| Crystal | Space group | System | Theory | Result |
|---|---|---|---|---|
| Sn2Ti | #139 | - | r2SCAN+rVV10+SOC | volume 21 Å³/atom |
| wurtzite-derived Mg2SbN3 | #36 | -2.4% uniaxial deformation along [001], cell otherwise fixed | PBEsol | theoretical smallest direct gap 1.425 eV |